Simulation summary

- monoclinic β-Ga$_2$O$_3$ (C2/m) with 1.67% of the Ga atoms replaced by Ge (6.3×10²⁰ cm⁻³), periodic array of neutral dopants, site beside 4 O, at the undoped r2SCAN lattice, site symmetry m, no spin-orbit coupling: TASK on r²SCAN geometries (remark: not checked against measurements; another form is close in energy, and other methods may prefer it) Fermi level above the conduction band edge (undoped host with as many electrons in rigid bands) 0.773 eV, density of states at the Fermi level (undoped host with as many electrons in rigid bands) 1.4e+21 per eV per cm³
- the aqueous cleavage of the Si-Si bond of SiH3-SiH3 (a cluster model of silicon) by water (helped by H3PO4), 3 further explicit waters, etchant at 1 mol/L, direct path with no adduct: ωB97M-V/SMD//B3LYP-D4 (remark: this method missed its lab check) Gibbs energy barrier at 25 °C (largest rise from the reactants or any minimum reached first) 143.2 kJ/mol, log10 of the Eyring rate per bond in s⁻¹ (25 °C, 1 mol/L of etchant) -12.3, log10 of the second-order Eyring rate constant per bond in L mol⁻¹ s⁻¹ (25 °C, dilute limit) -12.3
- CH$_2$CHCH$_2$ adsorbate on Ir(111): rev-vdW-DF2 net Bader charge on the adsorbate -0.02 e, work function change on adsorption (one adsorbate per 1.03 nm²) -0.79 eV, highest harmonic wavenumber of the adsorbate 3077 cm-1
- F⁻-induced Si–Ge bond scission in the SiGe model cluster Si(SiH$_3$)$_2$(OH)-GeH$_3$ in water, 3 further explicit waters, etchant at 1 mol/L, associative path: LC-ωPBE-D3(BJ)/SMD//B3LYP-D4 (remark: this method missed its lab check) Gibbs energy of the reactant complex relative to the separated reactants (25 °C) 19.4 kJ/mol, Gibbs energy of the first transition state relative to the separated reactants (Si-F forms, 25 °C) 56.6 kJ/mol, Gibbs energy of the first intermediate relative to the separated reactants (adduct, 25 °C) 40.4 kJ/mol, Gibbs energy of the second intermediate relative to the separated reactants (with the bond broken and a new group on the center, 25 °C) 50.3 kJ/mol, Gibbs energy of the third transition state relative to the separated reactants (H transfer, 25 °C) 65.8 kJ/mol, Gibbs energy of the product complex relative to the separated reactants (25 °C) -27.0 kJ/mol
- decomposition of surface-bound MoBr$_4$ to surface-bound MoBr$_3$ and Br on Mo(110) with 8.0 coadsorbed N atoms per nm², 1.12 nm² cell: optB88-vdW//rev-vdW-DF2 (remark: the same calculation in rev-vdW-DF2 missed its lab check on clean surfaces' barriers; the layer rearranges into a higher form than its reference, and a lower one may exist; an adsorbed state may be short-lived; it may split as it lands; the saddle has no imaginary mode on a rigid slab) activation barrier from the adsorbed reactant 0.46 eV
- third intermediate in the aqueous cleavage of the Ge-O bond of GeCl3-OGeH3 (a cluster model of GeO2) by H2O2 (keeping its O-O bond), 3 further explicit waters, etchant at 1 mol/L, associative path; at this point: adduct: ωB97M-V/SMD//B3LYP-D4 Ge-O Wiberg bond order (bond to the leaving group) 0.44, intrinsic atomic orbital charge on the central Ge 1.27 e, intrinsic atomic orbital charge on the leaving O -0.77 e
- gas-phase reaction MoBr2 → MoBr + Br: a collision-limit estimate on r²SCAN-D4//PBE0-D3(BJ) (remark: not checked against measurements) log10 of an upper bound on the high-pressure rate constant in s⁻¹ (200 °C) -20.3, log10 of an upper bound on the high-pressure rate constant in s⁻¹ (300 °C) -14.0, log10 of an upper bound on the high-pressure rate constant in s⁻¹ (400 °C) -9.6
- isolated Sr atom on a suspended pristine 1T-SnS$_2$ monolayer: RPBE on r²SCAN+rVV10 geometries (remark: not checked against measurements; a trap on the path costs more to leave) barrier to pass through the sheet from where it lands 1.65 eV
- cubic Si [Fd$\bar{3}$m], in tension along [110], other stresses relaxed: RPBE (remark: the same calculation in r2SCAN missed its lab check) ideal tensile strength (first peak of the true stress) 18.1 GPa
- underdense amorphous InGaZnO$_4$ of density 4.75 g/cm³, In atom (neighbours O at 2.09, 2.10, 2.15, 2.19 and 2.23 Å; nearest metal Ga at 2.99 Å; 4.68 Å from the defect) at an O vacancy holding one H (charge 0; as H on metal; the missing O was bonded to 1 In, 1 Ga and 1 Zn; nearest metals Zn at 1.7 Å, Ga at 1.9 Å, In at 2.8 Å, Ga at 3.2 Å and Zn at 3.7 Å): LAK on r²SCAN geometries (remark: not checked against measurements; a learned potential made the glass; it may ionize in a larger cell; the isotropic part lacks core polarization; this form is never the stable one in HSE06) isotropic ¹¹⁵In hyperfine coupling 198 MHz, principal ¹¹⁵In hyperfine value (smallest in size) 197 MHz, principal ¹¹⁵In hyperfine value (middle in size) 198 MHz, principal ¹¹⁵In hyperfine value (largest in size) 200 MHz
- solid Ti(C13H14)(OMe)(Me) (C13H14 has SMILES CC(C)(c1ccc[cH-]1)c1ccc[cH-]1), molecular crystal, space group P21/c, 4 formula units per primitive cell, hypothetical packing copied from the Zr analogue: r²SCAN-D4//rev-vdW-DF2 (remark: the same calculation in rev-vdW-DF2 missed its lab check on differences between like compounds) static sublimation energy (no vibrations) 99.8 kJ/mol, sublimation enthalpy at 298 K (estimated as the static energy minus 2RT) 94.9 kJ/mol, D4 dispersion part of the static sublimation energy 62.3 kJ/mol
- alpha-quartz SiO$_2$, hafnium–vacancy complex (Hf$_{Si}$–Va$_{O}$), charge +1, spin 1/2, about C1 symmetry, nucleus: O with 2 Si at 1.59 to 1.65 Å, 1.59 Å from the atom with the most spin: HSE06 hybrid DFT (remark: this charge is never the stable one) principal ¹⁷O hyperfine value (smallest in size) -44.1 MHz, principal ¹⁷O hyperfine value (middle in size) -44.7 MHz, principal ¹⁷O hyperfine value (largest in size) -82.1 MHz, core-polarization part of the isotropic ¹⁷O hyperfine coupling 9.33 MHz
- pristine Ru(0001), bis(ethylcyclopentadienyl)ruthenium adsorbed on a full inhibitor layer of pivalic acid (bound by tBuCOOH → C5H9O2* + ½ H2; 3.8 per nm²), less one molecule per cell,, 1.57 nm² cell: transition-state theory on optB88-vdW//r²SCAN+rVV10 (remark: not checked against measurements; the inhibitors move aside, over an unknown barrier; with estimated vibrations) log10 of the rate constant of molecular desorption in s⁻¹ (150 °C) 9.9, log10 of the rate constant of molecular desorption in s⁻¹ (250 °C) 11.6, log10 of the rate constant of molecular desorption in s⁻¹ (350 °C) 12.6
- the aqueous reaction H2SO4 + Zn(OH)(OZn(OH)(H2O)2)(H2O)2 → Zn(OH)(OS(O)2(OH))(H2O)2 + Zn(OH)2(H2O)2, undissociated molecules at 1 mol/L in pure water, no explicit solvent: ωB97M-V/SMD//B3LYP-D4 (remark: checked against only a few measurements) Gibbs energy of reaction at 25 °C -82.1 kJ/mol, electronic energy of reaction -77.8 kJ/mol
- splitting of adsorbed HBr into bromine and hydrogen adatoms on the aluminum-terminated (110) face of gamma-phase TiAl: rev-vdW-DF2 Br-H distance in the transition state (breaking bond) 1.54 Å, magnitude of the transition state's imaginary frequency (rigid slab) 33 cm-1, net Bader charge on the adsorbate in the transition state -0.25 e, zero-point correction to the forward barrier -0.03 eV
- gas-phase reaction Al(CH3CH(CH3)O)(C2H5)2 → Al(C2H5)2(CH3) + CH3CHO: rev-vdW-DF2//PBE0-D3(BJ) (remark: not checked against measurements) reaction enthalpy at 298 K 170.5 kJ/mol
- HfO$_2$ in the tetragonal P42/nmc phase with 25% germanium substitution on the cation sublattice, stress-free, one quasi-random Hf24Ge8O64 cell: r2SCAN meta-GGA (remark: not checked against measurements; the tetragonal cell is distorted, and is tetragonal only on average; the cell is held, and may deform if free) mean optical permittivity 4.54
- (0001) surface of β-Si$_3$N$_4$ bearing 6.0 OH and 6.0 NH per square nanometer, band of the N-H stretch of hydrogen-bonded NH bonded to two Si (9 modes per cell), 1.5 nm² cell: rev-vdW-DF2 (remark: such values missed their lab check in r2SCAN+rVV10) harmonic wavenumber (intensity-weighted mean) 3276 cm-1
- reaction between an adsorbed hydrogen atom and adsorbed Ru(CH3CH(CH2)CH3)Cl3 yielding surface-bound RuCl3 and CH3CH(CH3)CH3 on the aluminum-terminated RuAl(100) surface: rev-vdW-DF2 Ru-C distance in the transition state (breaking bond) 2.29 Å, C-H distance in the transition state (forming bond) 1.45 Å, magnitude of the transition state's imaginary frequency (rigid slab) 763 cm-1, net Bader charge on the adsorbate in the transition state -2.64 e, zero-point correction to the forward barrier 0.02 eV
- gas-phase dissociative ionization e⁻ + HfCl2(OtBu) → HfCl2⁺ + OtBu + 2 e⁻: r²SCAN-D4//ωB97X-D3(BJ) (remark: not checked against measurements) thermochemical threshold energy at 0 K 12.82 eV
- bare (010) surface of β-Ga$_2$O$_3$, reaction GaCl3* + PMe3(g) → GaCl3(PMe3)* at a top Ga atom (originally bonded to 3 O), 1.37 nm² cell: r²SCAN+rVV10 (remark: not checked against measurements; a state may be metastable; the surface is metastable, as it has a lower form) reaction energy of the ligand's uptake -1.12 eV
- aqueous conversion of [Ti(C4H3O6)(OH)2(H2O)]⁻ (octahedral, singlet, ligand bound by 1 alcohol O and 2 carboxyl O, protonated at alcohol O) to [Ti(C4H3O6)(OH)2(H2O)2]⁻ (octahedral, singlet, ligand bound by 1 alcohol O and 1 carboxyl O, protonated at alcohol O), balanced by liquid water; ligand, in any protonation state: L-tartrate: ωB97M-V/SMD//B3LYP-D4 with 12 explicit outer waters and a learned potential's vibrations (remark: not checked against measurements; unsure by about 10 kJ/mol) standard Gibbs energy change at 25 °C 14.0 kJ/mol
- tetragonal Nb$_5$Se$_4$ [I4/m], r2SCAN structure: HSE06 + Boltzmann transport with a constant mean free path (remark: the same calculation in r2SCAN missed its lab check) ordinary weak-field Hall coefficient at 295 K (negative if electron-like) (field along a) -0.075 ×10⁻¹⁰ m³/C, ordinary weak-field Hall coefficient at 295 K (negative if electron-like) (field along c) -7.30 ×10⁻¹⁰ m³/C, ordinary weak-field Hall coefficient at 295 K (negative if electron-like) (averaged over directions) -2.48 ×10⁻¹⁰ m³/C
- polar orthorhombic Hf$_{0.5}$Zr$_{0.5}$O$_2$ (space group 29) with cation-site Mg at 3.12% and compensating O vacancies on 1.56% of the O sublattice, (001) film at +2% biaxial strain, one quasi-random Zr16Hf15MgO63 cell: r²SCAN+rVV10 effective coordination number of Mg 5.1, mean bond length of Mg 2.091 Å, effective coordination number of Hf 6.6, mean bond length of Hf 2.139 Å, effective coordination number of Zr 6.5, mean bond length of Zr 2.153 Å
- WF6 adsorbed on fluorinated rutile SnO2(110), with 4.7 terminal F and 4.7 bridging F per nm², coverage 0.78 per nm², intact: r²SCAN+rVV10 deformation energy of the surface 0.01 eV, deformation energy of the adsorbate 0.01 eV, interaction energy of the deformed adsorbate and surface -0.42 eV, nonlocal dispersion term of the adsorption energy -0.26 eV
- non-crystalline In-Zn oxide of metal composition In:Zn = 1:3, O atom (bonded to 2 In and 3 Zn at 2.00 to 2.39 Å), defect-free, quenched sample 2: r²SCAN with semicore states (remark: such values missed their lab check; a learned potential made the glass) quadrupole coupling C_Q of ¹⁷O -2.42 MHz
- interstitial fluorine in amorphous indium zinc oxide (In:Zn = 5:1), mean over sites, Fermi level at the conduction band minimum, against ½F2: HSE06 hybrid DFT (remark: a learned potential made the glass; not checked against measurements) formation energy (charge -1) -2.76 eV
- cubic AlSb [F$\bar{4}$3m], slip by 1/2[1$\bar{1}$0] on the (111) plane, in the shuffle set, with 10×10²⁰ free holes per cm³: r2SCAN meta-GGA (remark: not checked against measurements) unstable stacking fault energy (also relaxed sideways) 872 mJ/m², fraction of the slip at the energy's maximum (also relaxed sideways) 0.5
- HCHO adsorbate on Cu(111): r²SCAN+rVV10//rev-vdW-DF2 (remark: the same calculation in rev-vdW-DF2 missed its lab check) adsorption energy (negative if bound) -0.60 eV, formation energy (against CH4(g), H2O(g) and H2(g)) 2.01 eV
- heavily doped SiGe (F-43m) with 3.12% substitution of Si by B ([B] = 7.3×10²⁰ cm⁻³), ordered alloy, periodic array of neutral dopants, at the undoped r2SCAN lattice, no spin-orbit coupling: r2SCAN meta-GGA (remark: the same calculation in HSE06 missed its lab check) optical effective mass of the holes 0.318 m_e, unscreened plasma energy 1.78 eV
- gas-phase reaction Ru(C2H5)Cp(CO)2 + Si(NH2)4 → Ru(NHSi(NH2)3)Cp(CO)2 + C2H6, second reactant: a molecular model of an amino group; surface modeled: silicon nitride: transition-state theory with Eckart tunneling on ωB97M-V//ωB97X-D3(BJ) (remark: not checked against measurements; another of the model's groups binds in the highest saddle, which may lie too low) log10 of the reaction probability per collision (100 °C, high-pressure limit) -29.4, log10 of the reaction probability per collision (200 °C, high-pressure limit) -24.8, log10 of the reaction probability per collision (300 °C, high-pressure limit) -21.7, log10 of the reaction probability per collision (400 °C, high-pressure limit) -19.5
- the gas-phase ion-pair formation e⁻ + SiMe(NCO) → SiMe⁺ + NCO⁻ + e⁻: ωB97M-V//ωB97X-D3(BJ) (remark: not checked against measurements) thermochemical threshold energy at 0 K 8.17 eV